We ran HSE on CsCaAs (P4/nmm) and found that its theoretical minimum direct band gap is 2.52 eV. We ran HSE on LiCaIrH6 (R3m) and found that its theoretical minimum direct band gap is 5.29 eV. We ran HSE on RbSb(PF6)F3 (R3m) and found that its theoretical minimum direct band gap is 7.33 eV. When KBeSb (P63/mmc) is calculated with r²SCAN, the theoretical minimum direct band gap is 1.53 eV. We ran HSE on CaRuBeH6 (P3m1) and found that its theoretical minimum direct band gap is 4.24 eV. When Y2P4O13 (C2221) is calculated with HSE, the theoretical minimum direct band gap is 7.61 eV. We ran HSE on KSbO2 (C2/c) and found that its theoretical minimum direct band gap is 2.79 eV. We ran HSE on LiZnSb (F-43m) and found that its theoretical minimum direct band gap is 1.69 eV and its theoretical electronic band gap Eg with SOC included is 0.94 eV. When SnSb2Te4 (R-3m) is calculated with HSE, the theoretical minimum direct band gap is 0.46 eV. When RbNaPbO3 (C2/c) is calculated with r2SCAN+rVV10, the theoretical minimum direct band gap is 1.60 eV. When RaGeTeO6 (P312) is calculated with HSE, the theoretical minimum direct band gap is 4.95 eV. We ran HSE on Tc2O5F4 (P-1) and found that its theoretical minimum direct band gap is 3.50 eV. We ran r2SCAN+rVV10 on Sr2SnS4 (Ama2) and found that its theoretical minimum direct band gap is 3.03 eV. When LaYO2I2 (P4mm) is calculated with r2SCAN+rVV10, the theoretical minimum direct band gap is 3.76 eV. We ran HSE on Hf2GeN2I4 (Pm) and found that its theoretical minimum direct band gap is 2.42 eV. We ran HSE on KGeBrF2 (P21/m) and found that its theoretical minimum direct band gap is 4.62 eV.